Simulation summary

Calculations on an Al2NiHo(100) slab (space group Cmcm) (top layer Al2NiHo, then Al2NiHo) with DFT (r2SCAN) yield an outward relaxation of surface Ho atoms relative to the slab center of -0.05 Å, an outward relaxation of surface Ni atoms relative to the slab center of -0.07 Å and an outward relaxation of surface Al atoms relative to the slab center of 0.02 Å.
Calculations on a Rh6La2B(110) slab (space group Fm-3m) (top layer half a layer of Rh, then La2Rh2B) with DFT (r2SCAN) yield an outward relaxation of surface Rh atoms relative to the slab center of -0.33 Å.
Calculations on a Ti2Te3(10-2) slab (space group P2_1/m) (top layer Te, then Te, Ti and Ti) with r²SCAN+rVV10 yield an outward relaxation of surface Te atoms relative to the slab center of -0.62 Å.
With DFT (r2SCAN), we obtain for an ordered Sc2Te0.5Se0.5(10-1) slab (space group P2_1/m) (top layer Te, then Sc) an outward relaxation of surface Te atoms relative to the slab center of 0.06 Å.
With DFT (r2SCAN), we obtain for the (10-10) surface of Ba3InRu2O9 (space group P63/mmc) (ending in half a plane of Ba2In2 over O) an outward relaxation of surface Ba atoms relative to the slab center of -0.25 Å and an outward relaxation of surface In atoms relative to the slab center of 0.14 Å.
With r²SCAN+rVV10, we obtain for an ordered Sn0.75Ge0.25Te(110) slab (space group P4/mmm) (top layer Sn3GeTe4, then Sn3GeTe4) an outward relaxation of surface Sn atoms relative to the slab center of -0.15 Å and an outward relaxation of surface Ge atoms relative to the slab center of -0.38 Å.
With r²SCAN+U, we obtain for a Sc2MnO4(100) slab (space group Fd-3m) (top layer half a layer of Mn, then 2 O) an outward relaxation of surface Mn atoms relative to the slab center of -0.72 Å.
Calculations on a C13H10CdFNO5(011) slab (space group P-1) (top layer O, then 2 H) with r²SCAN+rVV10 yield an outward relaxation of surface O atoms relative to the slab center of -0.34 Å.
With DFT (r2SCAN), we obtain for the (001) surface of orthorhombic Sr2Si (space group Pnma) (ending in Sr over Si) an outward relaxation of surface Sr atoms relative to the slab center of -0.10 Å.
With DFT (r2SCAN), we obtain for a HfSc5N4(001) slab (space group C2/m) (top layer half a layer of Sc, then Sc and N) an outward relaxation of surface Sc atoms relative to the slab center of -0.17 Å.
Calculations on a TeO3(100) slab (space group Pnna) (top layer 2 O, then O) with DFT (r2SCAN) yield an outward relaxation of surface O atoms relative to the slab center of -0.02 Å.
Calculations on the (150) surface of TeSeO4 (space group Cc) (ending in Se over O) with DFT (r2SCAN) yield an outward relaxation of surface Se atoms relative to the slab center of -0.06 Å.
Calculations on a Mo2WO6(001) slab (space group P4_2/mnm) (top layer Mo, then 2 O) with r²SCAN+U yield an outward relaxation of surface Mo atoms relative to the slab center of -0.16 Å.
With DFT (r2SCAN), we obtain for the (010) surface of Sc6GeTe3Se2 (space group C2/m) (ending in Sc2TeSe over Sc2GeTe) an outward relaxation of surface Sc atoms relative to the slab center of -0.23 Å, an outward relaxation of surface Se atoms relative to the slab center of 0.04 Å and an outward relaxation of surface Te atoms relative to the slab center of 0.21 Å.
Calculations on the (10-10) surface of 1T-LiTiS2 (space group P-3m1) (ending in S over LiTi) with DFT (r2SCAN) yield an outward relaxation of surface S atoms relative to the slab center of -0.09 Å.
With DFT (r2SCAN), we obtain for a Ba3Si2B6O16(010) slab (space group P-1) (top layer Ba, then O) an outward relaxation of surface Ba atoms relative to the slab center of -0.37 Å.
With r²SCAN+rVV10, we obtain for an AgRb2AsS4(010) slab (space group P-1) (top layer Rb, then S) an outward relaxation of surface Rb atoms relative to the slab center of -0.28 Å.
Calculations on a GaZn6Ca2(10-11) slab (space group P-3m1) (top layer Ca, then Zn) with DFT (r2SCAN) yield an outward relaxation of surface Ca atoms relative to the slab center of -0.15 Å.
With DFT (r2SCAN), we obtain for a cubic TiCaO3(210) slab (top layer half a layer of CaO, then TiO2) an outward relaxation of surface Ca atoms relative to the slab center of -0.21 Å and an outward relaxation of surface O atoms relative to the slab center of -0.17 Å.
Calculations on an In4Pd2Y5(100) slab (space group Pbam) (top layer Y, then In) with DFT (r2SCAN) yield an outward relaxation of surface Y atoms relative to the slab center of -0.46 Å.
With DFT (r2SCAN), we obtain for a NpLi4O5(001) slab (space group I4/m) (top layer NpLi4O5, then NpLi4O5) an outward relaxation of surface Np atoms relative to the slab center of 0.04 Å and an outward relaxation of surface Li atoms relative to the slab center of -0.16 Å.
Calculations on an Al9Rh3La2(110) slab (space group Cmcm) (top layer Al, then LaRh2Al5) with DFT (r2SCAN) yield an outward relaxation of surface Al atoms relative to the slab center of -0.16 Å.
Calculations on a SnCaSiO5(11-2) slab (space group C2/c) (top layer O, then O and O) with DFT (r2SCAN) yield an outward relaxation of surface O atoms relative to the slab center of -0.63 Å.
With DFT (r2SCAN), we obtain for a L10 RhTi(001) slab (top layer half a layer of Rh, then Ti) an outward relaxation of surface Rh atoms relative to the slab center of -0.32 Å.